At the r2SCAN level, Y6GeTe3Se2 (space group #12) shows a near-Fermi-level density of states (DOS, window half-width ≈ 0.4 eV) of 0.396 states/eV per atom, a Hill-averaged shear modulus GH of 41.50 GPa, a Young's modulus E in the Hill approximation of 103.7 GPa, a Poisson's ratio from the Hill-averaged bulk and shear moduli of 0.250, a polycrystalline longitudinal sound velocity of 4.598 km s⁻¹ and a transverse wave speed cT in a polycrystalline solid of 2.656 km s⁻¹.
At the MS0 level, NiO2 (space group I41/amd) (remark: doubtful: it includes the strain energy of another functional's geometry) shows an energy per atom referenced to the P-3m1 structure of 258.1 meV per atom.
At the PBEsol level, Fe5SnAl4 (space group P4/mmm) shows a total magnetic moment per atom of 0.26 μB per atom.
According to LDA, C18H10Cl2O2S2 (space group #2) (remark: doubtful) has an effective mass of electrons of 6.14 mₑ.
At the r2SCAN level, MgNb2C (space group #160) shows a Debye temperature from elastic constants of 466.4 K.
According to PBEsol, PdPtSi2 (space group #99) has a near-Fermi-level density of states (DOS, window half-width ≈ 0.2 eV) of 0.188 states/eV per atom and a ⟨vF⟩ of 7.388 10⁵ m/s.
At the PBEsol level, Sc6Ru3Pd2 (space group Immm) shows a heat of formation of -0.62 eV atom⁻¹.
According to MACE-MPA-0 (machine-learned potential), Ca4BiSe2Cl (space group I4/mmm) has a volume of 28.6 A^3/atom.